First-principles data

| Formula | Functional | 200 °C forward rate constant, log10(k/s⁻¹) | 300 °C forward rate constant, log10(k/s⁻¹) | 400 °C forward rate constant, log10(k/s⁻¹) | log10 of the reverse rate coefficient in s⁻¹ per surface site at 300 °C, for unit coverages of the reacting species |
|---|---|---|---|---|---|
| CH2NC* → CHNC* + H* on Ru(0001) | harmonic transition-state theory on RPBE//rev-vdW-DF2 | 7.2 | 8.1 | 8.8 | 8.4 |